Calculated properties

ZrIr2As2 (I4/mmm, tetragonal), constrained to the ZrCo2As2 lattice / MS-PBEl / density of states within about 0.2 eV of the Fermi energy 0.645 states/eV per atom
Ta2Ru3In (P4/mmm, tetragonal) / PBEsol / density of states within about 0.2 eV of the Fermi energy 0.649 states/eV per atom / intraband plasma frequency ωp (isotropic average) 3.401 eV / basal-plane Drude plasma energy ħω_p 4.110 eV / ωp ∥ c 0.951 eV / directionally averaged resistivity–mean free path product 16.40 10⁻¹⁶ Ω m² / basal-plane ρλ 11.25 10⁻¹⁶ Ω m²
GeSi8C (R3m), at 4 GPa / PBEsol / density of states within about 0.2 eV of the Fermi energy 0.094 states/eV per atom
fcc Pt, under biaxial strain of +1.5% in the (111) plane / PBEsol / density of states within about 0.2 eV of the Fermi energy 1.768 states/eV per atom / mean Fermi velocity ⟨vF⟩ 4.290 10⁵ m/s / intraband plasma frequency ωp (isotropic average) 8.895 eV / basal-plane Drude plasma energy ħω_p 8.666 eV / ωp ∥ c 9.337 eV / directionally averaged resistivity–mean free path product 3.552 10⁻¹⁶ Ω m² [experiment: unstrained Pt (Fm-3m): plasma energy 5.1 eV, plasma energy 6.6 eV (300 K, infrared Drude fit); unstrained Pt (fcc, Fm-3m): plasma energy 5.15 eV (optical)]
In2NAs (P3m1, trigonal) / rSCAN / density of states within about 0.2 eV of the Fermi energy 0.160 states/eV per atom / mean Fermi velocity ⟨vF⟩ 3.747 10⁵ m/s
Ag3Bi (Pmmn, orthorhombic), constrained to the Ag3Sb lattice / r2SCAN / density of states within about 0.2 eV of the Fermi energy 0.255 states/eV per atom
Ba2TaSnO6 (P4/mmm, tetragonal), under an applied pressure of 12 GPa / HSE06 / density of states within about 0.2 eV of the Fermi energy 0.218 states/eV per atom
Pt6Al2B (Fm-3m, cubic) / HSE06 / density of states within about 0.2 eV of the Fermi energy 0.361 states/eV per atom
SrMo2Si2C (P4/mmm, tetragonal), shear strain of +3.6% between the [100] and [001] directions / PBEsol / density of states within about 0.2 eV of the Fermi energy 0.474 states/eV per atom / energy relative to the unstrained structure 5.812 meV per atom / shear stress 3.200 GPa
V2MoAu (P4/mmm), on the lattice of Ti2MoAu / PBEsol / density of states within about 0.2 eV of the Fermi energy 1.209 states/eV per atom / mean Fermi velocity ⟨vF⟩ 2.497 10⁵ m/s / intraband plasma frequency ωp (isotropic average) 4.221 eV / basal-plane Drude plasma energy ħω_p 4.207 eV / ωp ∥ c 4.249 eV / directionally averaged resistivity–mean free path product 8.527 10⁻¹⁶ Ω m²
V4Ni (C2/m, monoclinic), +3% (001) biaxial strain, out-of-plane dimension fixed / r2SCAN+rVV10 / density of states within about 0.2 eV of the Fermi energy 1.027 states/eV per atom / energy relative to the unstrained structure 29.82 meV per atom / ⟨σ∥⟩ (tension positive) 12.07 GPa
Ta2V (I4/mmm) / HSE06 / density of states within about 0.2 eV of the Fermi energy 1.135 states/eV per atom / mean Fermi velocity ⟨vF⟩ 5.257 10⁵ m/s